formula, symmetry, system, functional, result, experimental value
K2TiBr6, Fm-3m, -, HSE, calculated lowest direct bandgap 2.56 eV, -
Hf2Au2GaAl, P-4m2, -, HSE, calculated energy gap 0.88 eV, -
NaPtH3, Pm-3m, -, "phonons alone in PBEsol, at 300 K", electron mean free path λ (300 K) 96.4 nm, -
CaB2C6, Amm2, -, r²SCAN, V/N 11.4 Å³ per atom, -
Ba2MgMoO6, Fm-3m, "gap: G0W0, wavelength: 589, thickness: 500", "an independent-particle absorption spectrum (r2SCAN, shifted to G0W0's gap)", calculated offset of the absorption edge above Eg 0.31 eV; index of refraction at 589 nm 2.23; Δn at 589 nm 0.000, -
ScSbF6, R-3, -, r²SCAN, net spin moment 0.00 Bohr magnetons per atom, -
GeTe, Imm2, -, HSE, calculated energy gap 0.71 eV, GeTe (amorphous): optical gap 0.7 eV (amorphous)
BiAlTeO6, Pna21, -, HSE, enthalpy of formation -1.62 eV/atom, -
BaBe2(PO4)2, P21/c, element: Ba, "a learned potential, harmonic, on a structure that the potential relaxed and DFT didn't", "frequency of the softest zone-centre optic mode with a machine-learning interatomic potential (negative when imaginary) 73 1/cm; highest zone-centre mode wavenumber from an ML force field neglecting LO/TO splitting 1218 1/cm; lowest phonon frequency at cell-doubling wavevectors from a machine-learning potential (negative if imaginary) 55 1/cm; wavenumber of the largest imaginary mode from a machine-learned force field (written as negative, 0 if absent) 0 1/cm; upper limit of the phonon spectrum predicted by an ML potential 1252 1/cm; average phonon frequency from a machine-learning interatomic potential 552 1/cm", -
SO2Cl2, Fdd2, -, r2SCAN+rVV10, ρ 2.16 g/cm³; signed distance to the hull of all other phases (positive above) -78 meV atom⁻¹; cohesive energy of the solid 3.15 eV/atom, -
hexagonal Y2O2S, P-3m1, temperature: 300, r²SCAN, "r2SCAN-BTE phonon thermal conductivity at room temperature, maximised over all directions 17.51 W m-1 K-1; directionally averaged lattice thermal conductivity κl at room temperature for a monoisotopic composition (Peierls–Boltzmann equation, r2SCAN) 15.91 W m-1 K-1; r2SCAN BTE 4ph share of heat-carrying phonon scattering at room temperature 4 %; phonon MFP at 50% of cumulative κL at room temperature from the Boltzmann transport equation with r2SCAN 57.6 nm", -
K3TlF4, I4/mmm, -, r²SCAN, "mh* along the heaviest direction 19.24 m₀; energy separation between the highest and second-highest valence bands at the VBM k-point 2.43 eV; smallest splitting between the lowest and next conduction bands near the conduction band minimum 0.52 eV; smallest energy separation to the next band among states near the valence band maximum 2.33 eV; average effective mass of the heavier carrier 0.93 m₀; mean effective mass ratio max(me*, mh*)/min(me*, mh*) 1.16", -
cubic Laves phase YAl2, -, -, r²SCAN, width of the photon-energy range with indefinite permittivity 0.00 eV; C* value in CIELAB colour space 7; lightness L* 84; CIELAB a* -3; b* (yellowness/blueness) 7; smallest eigenvalue of the plasma frequency tensor 3.74 eV, -
MoAs2, C2/m, -, GGA-PBEsol, phonon-limited resistivity along the most conductive direction at room temperature 28.78 uOhm cm; ρ_max/ρ_min over crystal directions 4.04; phonon-limited electrical resistivity at 77 K from the Ziman formula 6.63 uOhm cm; temperature coefficient of resistivity (TCR) due to electron-phonon scattering at room temperature 0.37 % per K; electron mean free time in the Drude model at room temperature 11.1 fs; PBEsol plasma energy 2.93 eV, -
Ca3BN3, P4/mmm, -, "r2SCAN, of the electrons alone, at long wavelengths", RI 2.210; linear birefringence 0.364, -
BaGaH5, Pmn21, -, r²SCAN, ρ 3.59 g/cm³; signed distance to the hull of all other phases (positive above) -4 meV atom⁻¹; cohesive energy of the solid 2.70 eV/atom, -